formula & case & method & remark & result \\
\hline
reaction CH2NCH* → CH2N* + CH* on Mo/Si-terminated tetragonal MoSi2(110) & - & optB88-vdW//rev-vdW-DF2 & not checked against measurements & energy change of the surface reaction, each species adsorbed on its own -1.34 eV \\
cyclo[CCCH$_{2}$CHCCHCH$_{2}$CH](ads) + O(ads) → cyclo[CCCH$_{2}$CHCCCH$_{2}$CH](ads) + OH(ads) on Ir(111) & - & rev-vdW-DF2 & not checked against measurements & energy change of the surface reaction, each species adsorbed on its own 0.15 eV \\
the reaction SiBrI3* → SiI3* + Br* on Si-terminated Mo3Si(110) & - & RPBE//rev-vdW-DF2 & not checked against measurements & energy change of the surface reaction, each species adsorbed on its own -0.47 eV \\
aminated monoclinic HfO$_{2}$(001) with bridging NH$_{2}$ and OH densities of 3.8 and 3.8 nm⁻² & etch step *Hf + *NH2 + HI(g) → *Hf-I + NH3(g) (HI turning NH2 into NH3), 1.06 nm² surface cell & rev-vdW-DF2//r2SCAN+rVV10 & not checked against measurements; the surface is metastable, as it has a lower form & overall reaction energy, separated reactants to separated products -0.20 eV; ΔE$_{rxn}$ (separated reactants → separated products, most favourable site found) -0.32 eV; ΔE$_{rxn}$ (separated reactants → adsorbed products, before desorption) -1.23 eV \\